Simulation summary

Compound	Space group	Case	Theory	Result
Pt4RhCu5	C2/m	-	SevenNet-l3i5 (machine-learned potential)	lowest zone-centre optic mode frequency (negative when imaginary) 57.51 1/cm
CaTiH6	R-3	-	GGA-PBEsol	lowest zone-centre optic mode frequency (negative when imaginary) -1241 1/cm; index of refraction at 193 nm 1.349; imaginary refractive index (193 nm) 1.007
Al3PAs2	Immm	-	MACE-MPA-0 (machine-learned potential)	lowest zone-centre optic mode frequency (negative when imaginary) 98.81 1/cm
CuPt-ordered Ga2PAs	-	at 2 GPa	GFN1-xTB (tight binding)	lowest zone-centre optic mode frequency (negative when imaginary) 55.78 1/cm
La4AsP2Se	P2/m	-	HSE	lowest zone-centre optic mode frequency (negative when imaginary) 86.95 1/cm
V8W	I4/mmm	-	PET-OMAD-S (machine-learned potential)	lowest zone-centre optic mode frequency (negative when imaginary) 120.7 1/cm
Hf3ZrO8	I-42m	-	GGA-PBEsol	lowest zone-centre optic mode frequency (negative when imaginary) 66.71 1/cm; ⟨ε∞⟩ 5.282; n_avg (long-wavelength limit, mean over directions) 2.298; birefringence n∥ − n⊥ relative to the optic axis -0.116
Ga3Se2S	Immm	-	PET-MAD-S 1.6 (machine-learned potential)	lowest zone-centre optic mode frequency (negative when imaginary) -79.08 1/cm
Pd2InSn	P4/mmm	-	r²SCAN	lowest zone-centre optic mode frequency (negative when imaginary) 29.88 1/cm
V8Zn	I4/mmm	-	PET-OMat-S (machine-learned potential)	lowest zone-centre optic mode frequency (negative when imaginary) 111.9 1/cm
NbCr3Al2C2	P3m1	-	PET-OMat-S (machine-learned potential)	lowest zone-centre optic mode frequency (negative when imaginary) 89.47 1/cm
Mg10N4SeS3	P1	-	PET-OMAD-S (machine-learned potential)	lowest zone-centre optic mode frequency (negative when imaginary) 93.73 1/cm
Ti2Au3	Cmcm	-	PET-OMat-S (machine-learned potential)	lowest zone-centre optic mode frequency (negative when imaginary) 53.77 1/cm
C2H6Hg2O6S2	C2/c	at 1.5 GPa	MACE-MPA-0+D3(BJ) (machine-learned potential)	lowest zone-centre optic mode frequency (negative when imaginary) 29.63 1/cm
Co4Ga3Pb	P4/mmm	-	PET-OMat-S (machine-learned potential)	lowest zone-centre optic mode frequency (negative when imaginary) 38.26 1/cm
YRu4Pb6	I-42m	-	PET-OMat-S (machine-learned potential)	lowest zone-centre optic mode frequency (negative when imaginary) 29.27 1/cm
Ba2NiAg3Si2	P3m1	-	GGA-PBEsol	lowest zone-centre optic mode frequency (negative when imaginary) 39.50 1/cm
Rb2Sn2PBi	P3m1	-	GGA-PBEsol	lowest zone-centre optic mode frequency (negative when imaginary) 33.89 1/cm
HgIn4As4Te	R3m	-	MACE-MPA-0+D3(BJ) (machine-learned potential)	lowest zone-centre optic mode frequency (negative when imaginary) 14.82 1/cm
V2Al	Cmcm	-	PET-OMat-S (machine-learned potential)	lowest zone-centre optic mode frequency (negative when imaginary) 143.5 1/cm
Mn3Co5Ni2	P3m1	-	PET-OMat-S (machine-learned potential)	lowest zone-centre optic mode frequency (negative when imaginary) 49.95 1/cm
AgCuSeO4	I-4	-	rVV10	lowest zone-centre optic mode frequency (negative when imaginary) 52.42 1/cm
CaCuBi	P4/nmm	-	GGA-PBEsol	lowest zone-centre optic mode frequency (negative when imaginary) 26.04 1/cm
LuPo	P63/mmc	-	GGA-PBEsol	lowest zone-centre optic mode frequency (negative when imaginary) 73.16 1/cm